| Formula | Space group | Case | Method | Remark | Result |
|---|---|---|---|---|---|
| hexagonal BN | - | C_N, net spin 1 μB at charge 0 and 0 μB at charge -1 | r²SCAN | such values missed their lab check | E_rel (q = 0, from the q = -1 geometry) 0.38 eV; Huang–Rhys S of the final charge state 0 after a vertical transition at the geometry of charge state -1 2.9; ħΩ (charge 0, 0/-1 configuration coordinate) 117 meV; E_rel (q = -1, from the q = 0 geometry) 0.39 eV; Huang–Rhys S of the final charge state -1 after a vertical transition at the geometry of charge state 0 2.9; ħΩ (charge -1, 0/-1 configuration coordinate) 121 meV |
| SiH2I2* → SiHI2* + H* on I-precovered, Si-terminated NbSi2(10-12) (5.2 I/nm²) | - | 1.53 nm² cell | rev-vdW-DF2 | this method missed its lab check on clean surfaces' barriers; the surface itself rearranges; any barrier to entering the layer is left out | ETS − E(gas-phase reactant) -0.02 eV |
| Al2O3/Al0.25Ga0.75N(0001) interface | - | Al atom (bonded to 5 O at 1.78 to 1.96 Å; bonded to the added O; 1.7 Å into the amorphous Al2O3 from the interface at the Ga face (0001) of Al0.25Ga0.75N) at a Ga dangling bond (backed by three N) with added OH (charge 0; 0.3 Å into the amorphous Al2O3 from the interface at the Ga face (0001) of Al0.25Ga0.75N) in a stack | r2SCAN ΔSCF on HSE06 geometries | atoms' shifts narrowly missed their lab check; one small model of the interface; the glass has partly ordered; the frozen core made Al's shifts 12% off in test molecules; includes this model's interface dipole | Al 2p binding energy minus its average over interior sites of the Al0.25Ga0.75N without the defect 1.13 eV |
| clean InAs(001) with the β2(2×4) reconstruction | - | reaction HCl(g) → Cl* + H* (dissociative adsorption) at the two atoms of one dimer (bare As and bare As), the dimer is a top one, 2.96 nm² cell | transition-state theory on HSE06-D3(BJ)//r2SCAN+rVV10 | r2SCAN+rVV10 missed its lab check on barriers | log10 r (r in s⁻¹ per free site), from the gas phase at 1 Torr and 400 °C -2.3; log10 r (r in s⁻¹ per free site), from the gas phase at 1 Torr and 550 °C -1.2; log10 r (r in s⁻¹ per free site), from the gas phase at 1 Torr and 700 °C -0.5; log10 k_ads→TS (k in s⁻¹) at 400 °C 4.2; log10 k_ads→TS (k in s⁻¹) at 550 °C 5.6; log10 k_ads→TS (k in s⁻¹) at 700 °C 6.6 |
| m-HfO2 | - | Cu_i–La_Hf center, net spin 1 μB at charge +1 and 0 μB at charge 0 | HISS | this method missed its lab check | (0/+1) charge transition level above the VBM 3.21 eV; (0/+1) charge transition level below the CBM 3.37 eV |
| amorphous Si3N4 with 4.3 NH2 and 4.3 NH per nm² | - | band of the wag of NH2 bonded to Si (the higher in wavenumber of 2 such; one mode per cell) at the reacting site after the step N-H* + SiMe3(NMe2) → N-SiMe3* + HNMe2, 1.2 nm² cell | PBEsol | not checked against measurements; one small patch, and a learned potential made the glass; the product may have lower forms; rough, from few k-points | absolute IR intensity A per cell (E ∥ surface, both directions summed) 110 km/mol |
| single W adatom on the Cu(100) surface whose outermost layer is one-quarter Zn | - | - | PBEsol | the same calculation in r2SCAN+rVV10 missed its lab check on metal adatoms; the adatom is metastable, as it's lower once it enters or rearranges the surface; functionals disagree on its spin; the added element's arrangement is assumed | E_ads (vs. isolated atom, negative = bound) -3.992 eV |
| hydroxylated bixbyite In2O3(111) facet with bridging OH groups at a density of 3.4 per square nanometre | - | reaction O-H* + SiCl4 → O-SiCl3* + HCl (first ligand exchange), 1.78 nm² cell | rev-vdW-DF2//r2SCAN+rVV10 | r2SCAN+rVV10 missed its lab check on barriers; a barrierless path may exist; a higher saddle may lie on the way; the saddle covers only a later part of the step | forward energy barrier from the beginning of the minimum-energy path 0.04 eV; ETS relative to the separated reactants -1.18 eV; overall Ea (max. rise from any state to a later state, incl. desorption) 0.32 eV |
| amorphous In-Ga-Zn-O (In:Ga:Zn = 2:3:1) | - | O atom (neighbours Ga at 1.81 Å (which has 4 O), Ga at 1.85 Å (3 O), In at 2.24 Å (6 O); 3.26 Å from the defect) at an O vacancy (charge 0; the missing O was bonded to 1 In and 2 Ga; nearest metals Ga at 1.7 Å, Ga at 1.8 Å, In at 2.6 Å, In at 3.2 Å and Zn at 3.5 Å) | HSE06 on r2SCAN geometries | such values missed their lab check; a learned potential made the glass | C_Q (e²qQ/h) of ¹⁷O 5.86 MHz; quadrupolar asymmetry parameter ηQ 0.43 |
| interstitial hydrogen in amorphous gallium zinc oxide (Ga:Zn = 1:5) | - | mean over sites | r²SCAN | a learned potential made the glass; not checked against measurements; some of its traps are shallow in r2SCAN, and may ionise in a larger cell | formation energy difference ΔEf (OH adjacent to two trapped electrons − hydride, q = -1) -0.03 eV |
| amorphous Ga-Zn-O with Ga:Zn = 1:2 | - | O atom (bonded to 1 Ga and 2 Zn; to 1 Ga and 3 Zn without the defect; 2.75 Å from the defect) at interstitial H (charge -1; as H on metal; nearest metals Zn at 1.6 Å, Zn at 1.8 Å, Ga at 3.2 Å, Ga at 3.4 Å and Zn at 3.5 Å) | r²SCAN | such values missed their lab check; a learned potential made the glass; usually not the lowest form at this charge; includes a lasting rearrangement of the glass | C_Q (e²qQ/h) of ¹⁷O 5.11 MHz; quadrupolar asymmetry parameter ηQ 0.07 |
| low-cristobalite SiO2(101) surface with 4.9 F per 100 Å² | - | etch step (*O)3SiF + H(g) → (*O)2SiHF + *O• (H• breaking the Si-O back bond, from the Si side), 1.63 nm² cell | r2SCAN+rVV10 | not checked against measurements | E_ads = E(surface + reactant) − E(surface) − E(reactant) -0.08 eV |
| otherwise H-covered Si(110) | - | band of the bend of SiH bonded to Ge and two Si (2 modes per cell) at the reacting site after the step BH3(g) → BH2* + H* (at two bonded surface atoms (bare Ge and bare Ge)), 1.3 nm² cell | r2SCAN+rVV10 | the product may have lower forms | harmonic vibrational frequency of the band's lowest mode 621 cm^-1; highest harmonic normal-mode frequency within the band 628 cm^-1 |
| Ta | No. 229 | Nb randomly substituted for Ta, 25.0 per 100 lattice sites | r2SCAN on PBEsol geometries | - | approximate relative contribution of tantalum to the PDOS at EF 77 %; approximate relative contribution of niobium to the PDOS at EF 23 % |
| H2* → 2 H* on Al-terminated Al3Ta(110) at 8.6 Cl nm⁻² precoverage | - | 1.4 nm² cell | harmonic transition-state theory on r2SCAN+rVV10//rev-vdW-DF2 | the same calculation in rev-vdW-DF2 missed its lab check on clean surfaces' barriers; the layer has a lower arrangement that the search missed; the surface itself rearranges; may include a further rebuilding of the surface; the saddle is mainly another motion than the bond's breaking | log₁₀ of the reaction probability per gas-surface collision at 300 °C, without blocking by the layer -7.5 |
| gaseous Pt(NH2)4F2 | - | - | ωB97M-V//ωB97X-D3(BJ) | spin-contaminated | singlet–triplet energy difference (triplet minus singlet) 11.5 kJ/mol |
| the gas-phase dissociative electron attachment e⁻ + Ti(CH2tBu)Cl3 → TiCl3⁻ + CH2tBu | - | - | B2GP-PLYP-D3(BJ)//ωB97X-D3(BJ) | not checked against measurements | thermochemical threshold Eth(0 K) 0.31 eV |
| B2Zr | No. 191 | lanthanum diffusion by exchange with a vacancy, on Zr's site, paired with a vacancy of Zr, rich limits set by the pure elements or spontaneous vacancies, ignoring other compounds | PBEsol on r2SCAN geometries | the same calculation in r2SCAN missed its lab check; may not be converged with the cell's size; diffusion in real samples may be far faster | activation energy for diffusion including vacancy formation in the zirconium-rich limit 11.64 eV; activation energy for diffusion including vacancy formation in the boron-rich limit 8.40 eV |
| gas-phase ion-pair formation e⁻ + CoCp(N2) → Co(N2)⁺ + Cp⁻ + e⁻ | - | - | CCSD(T)//ωB97X-D3(BJ) | not checked against measurements; some of this molecule's thresholds have a large triples correction | thermochemical threshold Eth(0 K) 9.00 eV |
| amorphous In-Ga-O with In:Ga = 1:5 | - | Ga atom (bonded to 5 O at 1.84 to 1.92 Å), defect-free, quenched sample 7 | r²SCAN | such values missed their lab check; a learned potential made the glass | C_Q(⁷¹Ga) 16.7 MHz; quadrupolar asymmetry parameter ηQ 0.20 |
| amorphous In-Ga oxide (In:Ga = 1:2) | - | O atom (bonded to 1 In and 2 Ga; 2.52 Å from the defect) at an O vacancy holding one H (charge -1; as H on metal; the missing O was bonded to 1 In and 3 Ga; nearest metals Ga at 1.4 Å, Ga at 2.0 Å, Ga at 2.3 Å, In at 3.1 Å and Ga at 3.3 Å) | LAK on r2SCAN geometries | such values missed their lab check; a learned potential made the glass; metals trap two of the electrons, and in HSE06 such forms are almost never as stable as charge +1 | C_Q (e²qQ/h) of ¹⁷O 4.65 MHz |
| amorphous In-Ga-Zn oxide (In:Ga:Zn = 10:1:1) | - | O atom (bonded to 2 In and 2 Zn; 2.45 Å from the defect) at an O vacancy holding one H (charge -1; as H on metal; the missing O was bonded to 4 In; nearest metals In at 2.0 Å, In at 2.0 Å, In at 2.5 Å, In at 2.5 Å and Zn at 3.4 Å) | r²SCAN | not checked against measurements; a learned potential made the glass; it may ionize in a larger cell; metals trap two of the electrons, and in HSE06 such forms are almost never as stable as charge +1; without the cell's charged background, about 0.2 eV higher per unit of positive charge; with the core hole its sign may differ | initial-state oxygen 1s core-electron binding energy minus its mean value in the film without defects 0.20 eV; O 1s BE shift (initial state only, same atom, defective minus pristine) 0.02 eV |
| thermally activated (plasma-free) ALD of Mo5Si3 on Mo5Si3(110) with Si termination, half-cycles in the order Mo(CO)6, SiH2Cl2 | - | doses: 10 Pa for 2 s then 100 Pa for 10 s, with 5 s purges | a mean-field microkinetic model on r2SCAN+rVV10//rev-vdW-DF2 (worse than guessing on published processes) | this model missed its lab check; growth from the precursor alone may be false; the model has no sink for the precursor's carbon, so any that stays limits growth; some by-products' volatility is assumed; no growth of Mo5Si3, with solid SiC favoured; that may be false, as this functional puts deposition too far uphill | net Mo gain per ALD cycle at a substrate temperature of 200 °C 0.00 atoms/nm²; net Si gain per ALD cycle at a substrate temperature of 200 °C 0.00 atoms/nm²; net Mo gain per ALD cycle at a substrate temperature of 300 °C 0.059 atoms/nm²; net Si gain per ALD cycle at a substrate temperature of 300 °C 0.12 atoms/nm² |
| O-vacancy–2H complex near the interface of a SiO2 overlayer on the polar GaN faces | - | 2.5 Å into the amorphous SiO2 from interface 1, the Ga face, (0001), of GaN against SiO2 | HISS | one site in one model; not checked against measurements | total energy gain from adding 2 free H atoms, charge state 0 throughout 5.17 eV; energy released on binding 2 free H atoms, EF = E_CBM of GaN 5.17 eV |